[TASK] RbY2InS4 (P-6m2, hexagonal), biaxial ε∥ = +1%, (11-20) plane: theoretical energy gap = 2.65 eV
[rVV10] TiPt2S2Se4 (Cm, monoclinic), at the lattice parameters of ZrPt2S2Se4: theoretical energy gap = 0.26 eV